Formula, Symmetry, Functional, Shear modulus [GPa], Young's modulus [GPa], experiment
BiAsTeSe2, R3m, r2SCAN+rVV10, 22, 55, -
Tl2CeCu2Se4, C2/m, r2SCAN, 15, 39, -
AgCuHgGeS4, I-4, r2SCAN+rVV10, 19, 53, -
ErMn6Ge6, P6/mmm, r2SCAN, 99, 238, -
LiGe3SbTe5, R3m, r2SCAN+rVV10, 21, 53, -
Ti2V2O7, P-1, r2SCAN+U, 93, 242, -
CuMg2V2O8, P-1, r2SCAN+U, 37.4, 96.5, -
AgAlSeS, Cc, r2SCAN+rVV10, 18, 48, -
PtAu2Sn4, C2/m, r2SCAN+rVV10, 33, 89, -
calcite-type ferric borate, -, r2SCAN, 102, 260, "shear modulus = 115.1 GPa (trigonal, 298 K, Hill average of single-crystal stiffnesses, Brillouin scattering)"
SrCa2Si6, C2/m, r2SCAN, 39, 97, -
BiMg2O2(PO4), Cmcm, r2SCAN, 50, 127, -
Sc3In5, Cmmm, r2SCAN, 38, 95, -
Hf3ZrO, Cm, r2SCAN, 64, 166, -
Ti4O7, P-1, r2SCAN, 88, 229, -
CuAs2O6, C2/m, r2SCAN+U, 46, 126, -
Zn3BeS4, R3m, r2SCAN+rVV10, 39, 102, -
Mg6NiRh5, Immm, r2SCAN, 64, 163, -
arsenic(V) sulfide, P21/c, r2SCAN, 4, 11, -
Ag2CuRuO4, P2/m, r2SCAN+U, 28, 79, -
TiW3, Fm-3m, r2SCAN, 89, 241, -
K2BaO2, P-3m1, r2SCAN, 19, 49, -
ilmenite-type NiMnO3, R-3, r2SCAN+U, 109, 277, -
MgGaTi(PO4)3, R3c, r2SCAN+U, 68, 176, -